## Hf2CN in P4/mmm
PET-OMAD-S (machine-learned potential) results
compression modulus: 246 GPa